Simulation summary

crystal, symmetry, case, theory, result
Fe1 O4 Ti1, C222, -1.5% axial strain in the [110] direction, PBEsol, "density of states within about 0.4 eV of the Fermi level 0.403 states/eV per atom; largest spin moment on one atom 2.055 μB; energy relative to the unstrained cell 1.203 meV/atom; uniaxial stress, positive in tension -2.175 GPa"
Hf2 N3 V1, P2/m, -2.4% isotropic strain within the (001) plane, PBEsol, "density of states within about 0.4 eV of the Fermi level 0.432 states/eV per atom; spin polarisation near the Fermi level 14.41 %; largest spin moment on one atom 0.996 μB; energy relative to the unstrained cell 18.21 meV/atom; mean in-plane stress, positive in tension -11.95 GPa"